Calculated properties

HISS predicts that the (100) surface of TaMo (C2/m) (11.9 Å film) has an electron work function of 3.89 eV.

r2SCAN+D3(BJ) predicts that a 2D sheet of TiSnSSe3 (Cm) (thickness 1 layer) has a cleavage energy E_cl of 0.33 J/m^2.

PBEsol predicts that a Sc3FeGa3Sn2(10-10) slab (P-62m) (film thickness 12.0 Å) has a surface energy per unit area of 1.08 J/m^2.

vdW-DF3-opt2 gives a TaRh(001) slab (Pmma) (film thickness 14.3 Å) an electron work function of 4.79 eV.

HSE06 predicts that a MgCu2Se2(11-20) slab (R-3m) (film thickness 7.8 Å) has an average distance from each atom to its closest neighbor of 2.456 Å, a separation of the film's two opposite outermost atomic planes of 6.484 Å and a shortest interatomic distance of 2.409 Å.

PBEsol predicts that the neutral H_i defect in AcCoOsO6 (P312) (vs. pure elements, 27 atoms/cell) has a defect formation energy of -0.30 eV.

HSE06 gives Ti2Nb2CN3 (P4mm) a D(E) averaged from about 0.4 eV below to about 0.4 eV above E_F of 0.343 states/eV per atom.

r²SCAN predicts that the neutral V_Te defect in KAcSeTe (R3m) (28-atom supercell) has a mean outward relaxation of the nearest neighbours around the defect of -0.047 Å and a largest host-atom relaxation distance of 0.104 Å.

r²SCAN gives NbV3Cu8 (C2/m) a formation energy per atom of 0.13 eV atom⁻¹.

SevenNet-0 (machine-learned potential) gives Ti4InSiC2 (P-6m2) a bulk elastic modulus of 147 GPa.

r2SCAN+D3(BJ) gives P substituting for O in Ba2ZrSnO6 (Fm-3m) (1 in 24) a ΔE_sub of 8.10 eV.

r²SCAN gives vanadium on the silicon site in Co3Si (P63/mmc) (1 of 6 replaced) a D(E) averaged from about 0.4 eV below to about 0.4 eV above E_F of 1.054 states/eV per atom.